formula  symmetry  system  method  result  measured
zinc blende BP  F-43m  -  PBEsol  Hill-averaged shear modulus G$_{H}$ 163.0 GPa; aggregate Young's modulus Y (VRH) 370.4 GPa; single-crystal elastic constant C11 346.3 GPa; single-crystal elastic constant C12 81.62 GPa; single-crystal elastic constant C44 187.3 GPa  shear modulus 136 GPa, Young's modulus 324 GPa, C11 315 GPa (293 K), C12 100 GPa (zincblende, 298 K, Brillouin scattering), C44 160 GPa (293 K)
HfSi  Cmmm  cell parameters taken from TiSi  PET-MAD-S 1.6 (machine-learned potential)  Hill-averaged shear modulus G$_{H}$ 84.23 GPa; aggregate Young's modulus Y (VRH) 223.8 GPa; Poisson's ratio (Hill) 0.328; longitudinal sound speed in the polycrystalline material 5.280 km s⁻¹; shear sound speed (polycrystalline) 2.670 km s⁻¹; Debye temperature from elastic constants 365.3 K  -
Li9Sn4  P63/mmc  -  MACE-MPA-0 (machine-learned potential)  Hill-averaged shear modulus G$_{H}$ 18.31 GPa; aggregate Young's modulus Y (VRH) 44.84 GPa; single-crystal elastic constant C11 54.45 GPa; single-crystal elastic constant C12 20.72 GPa; single-crystal elastic constant C13 3.59 GPa; single-crystal elastic constant C33 79.70 GPa  -
SiO2  P6222  -  BKS (force field)  Hill-averaged shear modulus G$_{H}$ 23.90 GPa; aggregate Young's modulus Y (VRH) 68.53 GPa; energy relative to the P3121 phase 11.43 meV/atom; Poisson's ratio (Hill) 0.434; longitudinal sound speed in the polycrystalline material 9.216 km s⁻¹; shear sound speed (polycrystalline) 3.150 km s⁻¹  shear modulus 41.5 GPa (high quartz, high-temperature phase), Young's modulus 99.1 GPa (beta quartz), Poisson's ratio 0.194 (beta quartz), longitudinal speed of sound 6.964 km/s (β-quartz, single crystal, 1000 K, Hill average from single-crystal constants, resonance), transverse speed of sound 4.015 km/s (β-quartz, single crystal, 1000 K, Hill average from single-crystal constants, resonance)